[LAK ΔSCF on r2SCAN geometries] amorphous In-Ga-Zn oxide (In:Ga:Zn = 1:1:2), Zn atom (neighbours O at 1.94, 1.97 and 2.09 Å; H at 1.67 Å; nearest metal Zn at 2.63 Å; 1.67 Å from the defect) at an O vacancy holding one H (charge +1; as H on metal; the missing O was bonded to 1 In and 2 Zn; nearest metals Zn at 1.8 Å, Zn at 1.9 Å, In at 2.8 Å, Zn at 2.8 Å and Zn at 3.3 Å) (remark: not checked against measurements; a learned potential made the glass; without the cell's charged background, about 0.2 eV higher per unit of positive charge): core-level Zn 2p binding-energy shift (relative to its element's mean in the defect-free film) = 0.21 eV
[LC-ωPBE-D3(BJ)/SMD//B3LYP-D4] attack by HF(aq) on the SiON model cluster Si(OSiH3)2(OH)-NHSiH3 with rupture of the Si–N bond, extra explicit waters: 3, etchant: 1 M, mechanism: associative (remark: this method missed its lab check; the change with temperature is unreliable; ωB97M-V's Si-N barriers are far below those from measured etch rates): log10 of the Eyring rate per bond in s⁻¹ (80 °C, 1 mol/L of etchant) = 2.9
[rev-vdW-DF2] in-layer Ti interstitial defect in free-standing ML 1T-PtSe2 (remark: such values missed their lab check): transition level above valence band (0/-1) = 1.53 eV, transition level below conduction band (0/-1) = -0.22 eV, transition level relative to the vacuum level (0/-1) = -4.33 eV
[r2SCAN meta-GGA] alpha-alumina (No. 167), point defect Zn_{Al}, q = -1: Bader charge of O (mean over 3 atoms 1.9 Å from the defect's centre) = -1.60 e, Bader charge of O (mean over 3 atoms 2.2 Å from the defect's centre) = -1.64 e, Bader charge of Al (one atom 2.7 Å from the defect's centre) = 2.52 e, Bader charge of Al (mean over 3 atoms 2.8 Å from the defect's centre) = 2.52 e, Bader charge of Al (mean over 3 atoms 3.2 Å from the defect's centre) = 2.52 e, Bader charge of O (mean over 2 atoms 3.2 Å from the defect's centre) = -1.68 e
[r2SCAN+rVV10] monoclinic P21/c phase of ZrO2 with 12.5% of its cations replaced by Ce plane by plane in adjacent cation planes normal to a of the polar phase, supercell of Zr28Ce4O64, σij = 0 for all components (remark: not checked against measurements): energy relative to the polar Pca21 phase = -16.3 meV per formula unit
[r2SCAN+rVV10] otherwise H-terminated Ge(110), reaction SiH2Cl2(g) → SiH2Cl* + Cl* (dissociative adsorption) at two bonded surface atoms (bare Ge and bare Ge), cell cross-section 1.36 nm² parallel to the surface: length of the new Si-Ge bond in the product = 2.39 Å, length of the new Cl-Ge bond in the product = 2.21 Å
[r2SCAN meta-GGA] a-InZnO (In:Zn = 2:1), O atom (bonded to 2 In and 1 Zn; 3.09 Å from the defect) at interstitial H (charge +1; as a hydroxyl; nearest metals In at 2.4 Å, In at 2.7 Å, In at 2.8 Å, In at 2.9 Å and In at 3.3 Å) (remark: not checked against measurements; a learned potential made the glass; without the cell's charged background, about 0.2 eV higher per unit of positive charge; with the core hole its sign may differ): initial-state O 1s binding-energy shift (relative to its element's mean in the defect-free film) = -0.64 eV, initial-state O 1s binding-energy shift (relative to the same atom without the defect) = 0.07 eV
[HSE06 ΔSCF] Si3N4 on Si(111), mean line of the regular Si atoms inside the amorphous Si3N4 in a stack (remark: one small model of the interface; the frozen core made Si's shifts 12% too large in test molecules; includes this model's interface dipole): core-level Si 2p binding-energy shift (relative to the mean line inside the Si) = 2.56 eV
[harmonic transition-state theory on optB88-vdW//rev-vdW-DF2] detachment of acac from SiH in SiHOC(CH3)(CHC(CH3)(O))* on Mo(111), with both fragments remaining adsorbed, acac: acetylacetonate (remark: the same calculation in rev-vdW-DF2 missed its lab check on barriers; the barrier may be far too high, as the path may not begin at the reactant's lowest pose; no saddle, as the path falls straight to the products): log10 of the forward rate constant in s⁻¹ (200 °C) = 8.9, log10 of the forward rate constant in s⁻¹ (300 °C) = 9.6, log10 of the forward rate constant in s⁻¹ (400 °C) = 10.2, log10 of the backward rate constant in s⁻¹ (300 °C, per site at unit coverages) = 4.4
[HSE06 hybrid DFT] diamond cubic silicon, (v_{Si} + Zn_{Si}) complex, charge -2, spin 1, about C3v symmetry, nucleus: Si with 4 Si at 2.36 to 2.37 Å, 3.99 Å from the atom with the most spin, mean of 3 alike: net spin on the atom (in its Voronoi cell) = 0.024 electrons, net s spin on the atom (in its PAW sphere) = 0.002 electrons, net p spin on the atom (in its PAW sphere) = 0.009 electrons, net d spin on the atom (in its PAW sphere) = 0.001 electrons
[LDA on r2SCAN+rVV10 geometries] a vacancy of O at the 180° domain wall on (010) in polar orthorhombic (Pca21) Hf0.5Zr0.5O2, with the tetragonal pattern kept and the polar layers in register, cations ordered in planes that alternate along c, charge +1, defect at (0.25, 0.75, 0.25) of the non-polar parent's cell, 3-fold O site, one defect per 53 Å² of wall (remark: not checked against measurements; uncorrected for its images' field, which can attract the wall): size of its energy difference between the two domains = 0.025 eV
[r2SCAN meta-GGA] amorphous InGaZnO4 of low density (5.24 g/cm³), H atom (neighbours Zn at 1.76 Å (which has 4 O); nearest O at 2.39 and 2.56 Å) with the most spin in its sphere at interstitial H (charge 0; as H on metal; nearest metals Zn at 1.8 Å, Ga at 3.1 Å, Zn at 3.2 Å, In at 3.2 Å and In at 3.3 Å) (remark: a learned potential made the glass; this form is never the stable one in HSE06): isotropic ¹H hyperfine coupling = 1058 MHz, principal ¹H hyperfine value (smallest in size) = 1055 MHz, principal ¹H hyperfine value (middle in size) = 1059 MHz, principal ¹H hyperfine value (largest in size) = 1061 MHz
[B3LYP-D4/C-PCM] reaction of Si(SiH3)F2-SiH3 with H2O2/NH3 in water (Si-Si bond oxidation, silicon cluster model), 3 extra waters included explicitly, relative to the preassociated etchant at 1 M, multistep oxidation path (remark: this method missed its lab check): Gibbs energy rise at 25 °C (between the two points that set ωB97M-V's barrier) = 20.8 kJ/mol
[HSE06-D3(BJ)//r2SCAN+rVV10] hydroxylated ZrO2(-111) in the monoclinic phase, with 4.5 bridging OH/nm², tricarbonyl(trimethylenemethane)ruthenium adsorbed on a full inhibitor layer of bis(dimethylamino)dimethylsilane (bound by SiMe2(NMe2)2 + H* → SiC4H12N* + C2H7N; 2.3 per nm²), less one molecule per cell,, cell footprint 1.33 nm² (remark: not checked against measurements): molecular adsorption energy (negative if bound) = -1.05 eV
[CCSD(T)//ωB97X-D3(BJ)] reaction RuH2(CO)(g) + e⁻ → RuH2⁻(g) + CO(g) (remark: not checked against measurements): thermochemical threshold energy at 0 K = 1.45 eV
[r2SCAN-D4//ωB97X-D3(BJ)] gas-phase dissociative electron attachment e⁻ + Hf(SiMe3)Cl3 → Hf(SiMe3)Cl2 + Cl⁻ (remark: not checked against measurements): thermochemical threshold energy at 0 K = 1.99 eV